DFT-HSE06 gives ZnNa4TeO6 [C2] an E_f of -1.6 eV/atom. r²SCAN+rVV10 predicts that Nb2BCl2 [P-3m1] has an E_f of -1.3 eV/atom. r²SCAN+U predicts that NiLi2F4 [Cmmm] has an E_f of -2.8 eV/atom. PBE+D3 predicts that Ca2BiO2Br3 [Cmcm] has an E_f of -2.0 eV/atom. r²SCAN+rVV10 predicts that CuAcSb2 [I4/mmm] has an E_f of -0.8 eV/atom. DFT-r2SCAN gives Al2AgLi [Fm-3m] an E_f of -0.1 eV/atom. DFT-r2SCAN gives InRu2Sc3 [P4/mmm] an E_f of -0.6 eV/atom. In the lab, SiO2 (P41212) shows a formation enthalpy of -3.1357 eV/atom (α-cristobalite, 298.15 K). r²SCAN+rVV10 predicts that alpha-cristobalite SiO2 [P41212] has an E_f of -3.0 eV/atom. Experiment gives PdTe2 (P-3m1) a formation enthalpy of -75.75 kJ/mol (298.15 K, solution calorimetry). vdW-DF-cx gives PdTe2 [P-3m1] an E_f of -0.3 eV/atom. r²SCAN+rVV10 predicts that Ta2S [P4/nmm] has an E_f of -0.7 eV/atom. DFT-PBEsol gives AlTh2Ge2 [P4/mbm] an E_f of -0.6 eV/atom. r²SCAN+rVV10 gives GaCdSbTe [R3m] an E_f of -0.3 eV/atom.